Computed values

transition-state theory on RPBE//r2SCAN+rVV10 gives the reaction O-H* + WF6 → O-WF5* + HF (first ligand exchange) on dried amorphous SiO2, with strained, exposed Si and 1.4 free OH per nm² (periodic cell with a 1.45 nm² cross section) (remark: r2SCAN+rVV10 missed its lab check on barriers; one patch of a glass that a learned potential made) a log10 of the reaction rate per free site (s⁻¹) from the gas phase at 1 Torr and 100 °C of -17.1, a log10 of the reaction rate per free site (s⁻¹) from the gas phase at 1 Torr and 200 °C of -13.3, a log10 of the reaction rate per free site (s⁻¹) from the gas phase at 1 Torr and 300 °C of -10.9 and a log10 of the reaction rate per free site (s⁻¹) from the gas phase at 1 Torr and 400 °C of -9.1.
transition-state theory on HSE06-D3(BJ)//r2SCAN+rVV10 with a ωB97M-V cluster correction predicts that the etch step (*Ge)2(*GeH)Ge(CH3) + H2O(g) → (*Ge)2Ge(CH3)(OH) + *GeH2 (H2O breaking the Ge-Ge dimer bond) on H/Ge(100)-(2×1) with H-Ge-Ge-H dimers (periodic slab with a lateral area of 1.28 nm²) (remark: r2SCAN+rVV10 missed its lab check on barriers) has a log10 of the reaction rate per free site in s⁻¹ from the gas phase at 1 Torr and 25 °C of -20.0, a log10 of the reaction rate per free site in s⁻¹ from the gas phase at 1 Torr and 250 °C of -10.3, a log10 of the reaction rate per free site in s⁻¹ from the gas phase at 1 Torr and 600 °C of -5.0, a log₁₀ of the surface reaction rate constant k (s⁻¹) from the adsorbed state at 25 °C of -13.5 and a log₁₀ of the surface reaction rate constant k (s⁻¹) from the adsorbed state at 250 °C of -3.0.
transition-state theory on rev-vdW-DF2//r2SCAN+rVV10 predicts that the ligand transfer F* + GeCl4 → Cl* + GeFCl3, which hands Cl to a top Si atom (originally bonded to 3 N and 1 F) on β-Si$_3$N$_4$(0001) surface terminated with 6.0 F and 6.0 NH per nm² (lateral cell area of 1.50 nm²) (remark: r2SCAN+rVV10 missed its lab check on barriers) has a log10 of the reaction rate per free site (s⁻¹) from the gas at 1 Torr and 150 °C of -24.3, a log10 of the reaction rate per free site (s⁻¹) from the gas at 1 Torr and 250 °C of -19.5, a log10 of the reaction rate per free site (s⁻¹) from the gas at 1 Torr and 350 °C of -16.2, a log10 k (k in s⁻¹) at 150 °C, starting from the adsorbed state of -16.5, a log10 k (k in s⁻¹) at 250 °C, starting from the adsorbed state of -11.1 and a log10 k (k in s⁻¹) at 350 °C, starting from the adsorbed state of -7.4.